Formula & Space group & Case & Functional & Result \\
\hline
TaWS3Se & P3m1 & - & rVV10 & DOS near EF (about ±0.4 eV) 0.348 states/eV per atom \\
MoSTe & P3m1 & neutral molybdenum-site vacancy (V_Mo) (site 4 of 4), 36-atom supercell & rev-vdW-DF2 & DOS near EF (about ±0.4 eV) 0.269 states/eV per atom \\
Ni₈PdPtFe₂ & Pm & - & revPBE & DOS near EF (about ±0.4 eV) 1.044 states/eV per atom; spin polarisation near the Fermi level -59.09 %; largest local magnetic moment (spin contribution) 3.042 Bohr magnetons \\
WTaC & P3m1 & neutral tungsten-site vacancy (V_W), 27-atom supercell & GGA-PBE & DOS near EF (about ±0.4 eV) 0.360 states/eV per atom \\
W & Im-3m & Hf substituting for W, 1 in 32 & GGA-PBE & DOS near EF (about ±0.4 eV) 0.430 states/eV per atom \\
hcp Co & - & gold on a lattice site (Au_Co), doped with 6.25% gold & GGA-PBEsol & DOS near EF (about ±0.4 eV) 0.952 states/eV per atom; spin polarisation near the Fermi level -55.42 %; net spin magnetic moment per cell 23.83 Bohr magnetons; largest local magnetic moment (spin contribution) 1.615 Bohr magnetons \\
TaHfCN & P1 & - & GGA-PBEsol & DOS near EF (about ±0.4 eV) 0.255 states/eV per atom \\
Ta2NbC3 & P-3m1 & - & revTPSS & DOS near EF (about ±0.4 eV) 0.315 states/eV per atom \\